Simulation summary

compound & case & theory & remark & oxygen-17 quadrupolar coupling C_Q [MHz] \\
\hline
amorphous InGaZnO₄ cooled from the melt at 270 K/ps & O atom (bonded to 2 In, 1 Ga and 1 Zn; 3.51 Å from the defect) at an O vacancy holding one H (charge +1; as H on metal; the missing O was bonded to 1 In, 1 Ga and 1 Zn; nearest metals Ga at 1.8 Å, Zn at 1.9 Å, In at 2.2 Å, Zn at 3.2 Å and Ga at 3.2 Å) & HSE06 on r²SCAN geometries & such values missed their lab check; a learned potential made the glass & -1.39 \\